First-principles data

We ran optB86b-vdW on trigonal PbZn2SeTe2 (space group P3m1) (remark: doubtful: it includes the strain energy of another functional's geometry) and found that its formation energy is -0.30 eV/atom.